DFT results

compound & case & theory & remark & result \\
\hline
thermal ALD of Ir on Ir(111) from Ir(CH2CHCHCH2)Cp, then H2 & doses: 10 Pa for 2 s then 100 Pa for 10 s, with 5 s purges & a mean-field microkinetic model on optB88-vdW//rev-vdW-DF2 (worse than guessing on published processes) & this model missed its lab check; the model has no sink for the precursor's carbon, so any that stays limits growth; self-limited growth, with solid C favoured & net growth per cycle (GPC) of Ir at 300 °C 0.20 atoms/nm²; net growth per cycle (GPC) of Ir at 400 °C 1.4 atoms/nm² \\
IrF$_6$–purge–SiH$_4$–purge sequence for thermal ALD of IrSi on the Si-terminated IrSi(011) substrate (lattice constants b < a < c) & doses: 10 Pa for 2 s then 100 Pa for 10 s, with 5 s purges & a mean-field microkinetic model on r²SCAN+rVV10//rev-vdW-DF2 (worse than guessing on published processes) & this model missed its lab check; saturation is unsure, as dense layers rebuild the surface; self-limited growth, off the film's composition; the amount may depend on the film's assumed reach & net growth per cycle (GPC) of Ir at 100 °C 1.8 atoms/nm²; net growth per cycle (GPC) of Si at 100 °C 1.1 atoms/nm²; net growth per cycle (GPC) of Ir at 200 °C 4.3 atoms/nm²; net growth per cycle (GPC) of Si at 200 °C 7.2 atoms/nm²; net growth per cycle (GPC) of Ir at 300 °C 6.8 atoms/nm²; net growth per cycle (GPC) of Si at 300 °C 11 atoms/nm² \\